Calculated properties

With harmonic transition-state theory on optB88-vdW//rev-vdW-DF2, we obtain for the reaction CHOH* → COH* + H* on Mo(321) (remark: the same calculation in rev-vdW-DF2 missed its lab check on barriers) a base-10 logarithm of the forward reaction rate constant in s⁻¹ at 200 °C of 10.1, a base-10 logarithm of the forward reaction rate constant in s⁻¹ at 300 °C of 10.7, a base-10 logarithm of the forward reaction rate constant in s⁻¹ at 400 °C of 11.1 and a log10 of the reverse rate constant in s⁻¹ at 300 °C, per site at unit coverages of 3.4. Calculations on the reaction MoH* + H* → Mo* + H2* on Si-terminated tetragonal MoSi2(112) with optB88-vdW//rev-vdW-DF2 (remark: this method puts whole depositions too far uphill) yield a ΔE_rxn (species adsorbed separately) of 0.85 eV. With PBE0-D3(BJ)//ωB97X-D3(BJ), we obtain for the Zr(OH)⁺ + O + 2e⁻ channel in electron ionization of gaseous ZrO(OH) (remark: not checked against measurements) a thermochemical threshold Eth(0 K) of 13.72 eV. With r2SCAN+rVV10 on r2SCAN geometries, we obtain for an interstitial Zn in PSG, P/Si = 0.125 (q = 0, cell-to-cell mean) (remark: not checked against measurements; the glass is a bond-switching model; an electronic state is unsure) an Em for migration 10 Å away from the lowest-energy site of 1.95 eV. Calculations on the etch step *IrBr + *Br → IrBr2(g) (the Ir is an adatom, and takes Br from the terrace) on Ir(111) with 1.0 Br per nm² on its terrace (1.02 nm² cell) with RPBE//r2SCAN+rVV10 (remark: not checked against measurements) yield a reaction energy to the adsorbed products, before desorption of 0.12 eV. With DD-r2SCAN, we obtain for a P-on-In antisite defect in zincblende indium phosphide (F-43m) (lowest-energy structure taken separately for each charge) a relaxation volume (charge state +2, electron reservoir at the VBM) of -12.5 Å³, a trace of the relaxation volume tensor for q = +2, EF at the CBM of 15.5 Å³, a dE_f/dε_∥ ((001) biaxial strain, tension positive, charge state +2, EF = E_VBM) of 51 meV/% and a strain derivative of the defect formation energy under uniaxial tension along [110], charge state +2, Fermi level at the VBM of 25 meV/%. With DFT (r2SCAN), we obtain for a C substitutional on O in bixbyite indium oxide a shortest C–O bond length, q = +4 of 1.31 Å and a magnitude of the C displacement from its lattice site for defect charge +4 of 2.03 Å. Calculations on an O atom (bonded to 2 In and 1 Ga; 2.76 Å from the defect) at an O vacancy holding two H (charge +2; as one H on metal and a hydroxyl; the missing O was bonded to 2 Ga and 1 Zn; nearest metals Ga at 1.8 Å, Ga at 1.9 Å, Zn at 2.1 Å, Ga at 2.5 Å and Ga at 3.7 Å) in amorphous mixed oxide of indium, gallium and zinc in the atomic proportions 2:1:1 with DFT (r2SCAN) (remark: not checked against measurements; a learned potential made the glass; without the cell's charged background, about 0.2 eV higher per unit of positive charge; with the core hole its sign may differ) yield an initial-state O 1s core-level shift (CLS) from the mean O binding energy in the defect-free film of -0.10 eV and an initial-state O 1s core-level shift (CLS) from the same atom's binding energy in the pristine structure of 0.10 eV. With LC-ωPBE-D3(BJ)/SMD//B3LYP-D4, we obtain for the aqueous cleavage of the Si-O bond of Si(OH)2-O in the ring Si(OH)2O(SiH2O)3 (a cluster model of SiO2) by HF with H3O⁺ (associative reaction path, 1 M etchant as a preformed complex, 3 added explicit waters) (remark: this method missed its lab check) a Gibbs energy change ΔG for forming the prereaction complex from the separated reactants at 25 °C of 24.8 kJ mol⁻¹, a G(TS1) − ΣG(isolated reactants) at 25 °C (Si–F bond formation and 3 H transfers) of 64.7 kJ mol⁻¹, a Gibbs free energy of the intermediate (adduct) relative to the separated reactants at 25 °C of 31.4 kJ mol⁻¹, a G_rel of the second TS (Si–O bond rupture with 2 H transfers, 25 °C, isolated reactants = 0) of 54.4 kJ mol⁻¹ and a ΔG of the product complex vs. separated reactants (25 °C) of 21.8 kJ mol⁻¹. Calculations on beta-RhBi2 (r2SCAN-optimized geometry with lattice parameters a < b < c) with LAK (remark: without dispersion, so weakly bound layers or chains may lie too far apart) yield a resistivity times electron mean free path (same λ for all states, from the directional mean of the conductivity) of 82.8 ×10⁻¹⁶ Ω m². With DD-PBE0 on HSE06 geometries, we obtain for a Tc substitutional on Si in quartz (silica) (P3_221) (charge +2, spin 1/2, about C2 symmetry, nucleus: O with 1 Si at 1.74 Å and 1 Tc at 1.74 Å, 1.74 Å from the atom with the most spin, mean of 2 alike) a ¹⁷O Fermi contact term of -11.5 MHz, a uniaxial hyperfine constant b of the oxygen-17 nucleus (A∥ = a + 2b) of -20.7 MHz, a ¹⁷O quadrupole coupling constant of -4.93 MHz and a net spin within the atom's Voronoi cell of 0.093 electrons. With HSE06 on r2SCAN geometries, we obtain for a Zn atom (bonded to 4 O; 3.05 Å from the defect) at interstitial H (charge +1; as a hydroxyl; nearest metals Zn at 2.5 Å, Zn at 2.6 Å, In at 2.8 Å, Zn at 2.9 Å and Zn at 3.0 Å) in amorphous mixed oxide of indium, gallium and zinc in the atomic proportions 2:1:2 (remark: such values missed their lab check; a learned potential made the glass) a C_Q (e²qQ/h) of ⁶⁷Zn of 18.6 MHz.